DFT results

harmonic transition-state theory on rev-vdW-DF2 predicts that the surface reaction CH3C(O)CHC(CH2)O* + O* ⟶ CH2C(O)CHC(CH2)O* + OH* on the Ru(10-15) slab (remark: this method missed its lab check on barriers) has a log10 of the forward rate constant in s⁻¹ at 200 °C, per site at unit coverages of -0.9, a log10 of the forward rate constant in s⁻¹ at 300 °C, per site at unit coverages of 1.3, a log10 of the forward rate constant in s⁻¹ at 400 °C, per site at unit coverages of 2.8 and a log10(k_rev/s⁻¹) at 300 °C, per site at unit coverages of -0.6.

harmonic transition-state theory on rev-vdW-DF2 predicts that splitting of Mo(C2H4)I3* into co-products MoI3* and C2H4* on the (110) face of molybdenum (remark: this method missed its lab check on barriers; the barrier may be far too high, as the path may not begin at the reactant's lowest pose; only an estimate, as no saddle converged) has a log10(kf/s⁻¹) at 200 °C of 6.8, a log10(kf/s⁻¹) at 300 °C of 7.9 and a log10(kf/s⁻¹) at 400 °C of 8.7.